Simulation summary

Formula  System  Theory  Remark  NQCC C_Q for ¹⁷O [MHz]
amorphous multicomponent oxide with In, Ga and Zn cations in a mole ratio of 2:1:3  O atom (bonded to 4 Zn; 3.24 Å from the defect) at an O vacancy (charge 0; the missing O was bonded to 2 In and 1 Zn; nearest metals In at 1.7 Å, In at 2.2 Å, Zn at 2.4 Å, In at 3.0 Å and In at 3.1 Å)  HSE06 on r²SCAN geometries  such values missed their lab check; a learned potential made the glass  3.04